rev-vdW-DF2 predicts that NaO4VZn (Cmcm, no. 63) has a theoretical band gap of 3.18 eV.
GW (G0W0 from PBE) gives AlAs2Ga2P (P3m1, no. 156) (+1% (0001) biaxial strain, out-of-plane dimension fixed) a theoretical band gap of 1.31 eV.
LAK predicts that CGe2Si (R3m, no. 160) (12 GPa) has a theoretical band gap of 0.00 eV.
PBEsol gives HfO8Zr3 (P2, no. 3) a theoretical band gap of 4.21 eV.
rVV10 predicts that BrMnN (P-6m2, no. 187) (remark: not the ground state) has a theoretical band gap of 0.00 eV.
PBEsol gives GaP3Sb2 (Imm2, no. 44) (in the unit cell of In2GaP3) a theoretical band gap of 0.00 eV.
HSEsol predicts that Al2PSb (R3m) has a theoretical band gap of 0.97 eV.
PBE0@PBE gives Mg3ZnTe4 (P-43m) (+2% biaxial strain in the (111) plane) a theoretical band gap of 3.06 eV.
PBE0 gives Mo3Se8W (Pmm2, no. 25) (biaxially strained by +1.5% in the (010) plane) a theoretical band gap of 1.89 eV.
r2SCAN+rVV10 predicts that Al2B4N5P (Cm) (at 1 GPa) has a theoretical band gap of 0.00 eV.
PBE gives Co5Fe6Ni (Pmmm, no. 47) (under uniaxial strain of +0.8% in the [010] direction) a theoretical band gap of 0.00 eV.
PBEsol predicts that AgGaSn (I4mm) (+1% biaxial strain in the (001) plane) has a theoretical band gap of 0.00 eV.
LDA gives KO6Sn2Y (Fm-3m, no. 225) a theoretical band gap of 1.21 eV.
SCAN predicts that Cr3CN2 (Immm) has a theoretical band gap of 0.00 eV.
revPBE predicts that AsBeLi (P4/nmm, no. 129) (biaxially strained by +2.25% in the (110) plane) has a theoretical band gap of 1.44 eV.
PBE predicts that Al4AsP3 (P-4m2, no. 115) has a theoretical band gap of 1.42 eV.